First-principles data

## amorphous Ga-Zn oxide (Ga:Zn = 1:2), Zn atom (neighbours O at 1.96, 1.98, 2.00 and 2.21 Å; nearest metal Ga at 2.88 Å; 2.46 Å from the defect) at an O vacancy (charge +1; the missing O was bonded to 2 Ga and 1 Zn; nearest metals Ga at 1.7 Å, Zn at 1.9 Å, Zn at 2.5 Å, Ga at 3.2 Å and Zn at 3.6 Å)
LAK on r2SCAN geometries results
remark: not checked against measurements; a learned potential made the glass; the isotropic part lacks core polarization; this form is never the stable one in HSE06
isotropic ⁶⁷Zn hyperfine coupling: 6.9 MHz
principal ⁶⁷Zn hyperfine value (smallest in size): 5.1 MHz
principal ⁶⁷Zn hyperfine value (middle in size): 5.6 MHz
principal ⁶⁷Zn hyperfine value (largest in size): 10.1 MHz

## P21/c monoclinic phase of Hf0.5Zr0.5O2 with Fe dopants at 12.5% of cation sites and charge-neutralizing O vacancies at 3.12% of sites, fully relaxed Hf14Zr14Fe4O62 supercell, one special quasi-random structure
PBEsol results
remark: not checked against measurements
mean optical permittivity: 5.41

## gas-phase reaction Hf(CH3O)3Cp + SiH3OH → Hf(OSiH3)(CH3O)2Cp + CH3OH, second reactant: a molecular model of a lone silanol, in its smallest model; surface modeled: silica
ωB97X-D3(BJ) results
reaction entropy at 298 K and 1 bar: -7.8 J/(mol K)
zero-point contribution to the reaction enthalpy: 3.0 kJ/mol

## amorphous InGaZnO4 generated with a cooling rate of 3 K/ps, O atom (bonded to 2 In and 2 Zn; 2.45 Å from the defect) at an O vacancy holding two H (charge +2; as one H on metal and a hydroxyl; the missing O was bonded to 2 In and 1 Zn; nearest metals In at 2.1 Å, Zn at 2.1 Å, In at 2.2 Å, Ga at 2.9 Å and Zn at 3.4 Å)
LAK on r2SCAN geometries results
remark: such values missed their lab check; a learned potential made the glass
quadrupole coupling C_Q of ¹⁷O: -3.90 MHz

## MoC (P-6m2), aluminum atom occupying a molybdenum lattice site, element-rich limits at μi = μi(pure element) or where a vacancy formation energy reaches zero, other compounds neglected
PBEsol on r2SCAN geometries results
remark: not checked against measurements
solution energy (Mo-rich, Al from bulk Al): 2.90 eV
solution energy (C-rich, Al from bulk Al): 2.45 eV

## NbSi2 (P6_222), freestanding 0.37 nm (10-10) film, 5 atomic planes thick, silicon outermost on each side, initially 0.66 Å from the silicon plane beneath, conduction along [0001] at 300 K
RPBE on rescaled r2SCAN geometries results
remark: not checked against measurements; very sensitive to the Fermi level
ballistic conductance per width (Fermi level shifted by -0.2 eV): 2.06 G₀/nm
ballistic conductance per width (Fermi level shifted by -0.1 eV): 1.72 G₀/nm
ballistic conductance per width (Fermi level shifted by +0.1 eV): 2.40 G₀/nm
ballistic conductance per width (Fermi level shifted by +0.2 eV): 2.94 G₀/nm

## zincblende GaP (F-43m), hydrogen interstitial defect, defects of charge -1 at 1×10²⁰ cm⁻³, 300 K, single-mode relaxation time approximation, no scattering by free electrons or holes
HSE06 (partly with r2SCAN force constants) + T-matrix and Boltzmann transport results
remark: the same calculation in r2SCAN missed its lab check on dopants that give free carriers; the defect's scattering is probably a little low; may not be converged in the phonon mesh
phonon frequency (below which 50% of the heat is carried): 1.4 THz
phonon mean free path (below which 50% of the heat is carried): 560 nm

## clean Mo(110), reaction RuCpEt(CO)2 → Ru(C5H5)(CO)2* + Et* (RuCpEt(CO)2 = dicarbonyl(cyclopentadienyl)(ethyl)ruthenium), cell footprint 1.12 nm²
RPBE//r2SCAN+rVV10 results
remark: r2SCAN+rVV10 missed its lab check on barriers
activation barrier (from the adsorbed state): 0.57 eV
transition-state energy (relative to the separated reactants): -0.77 eV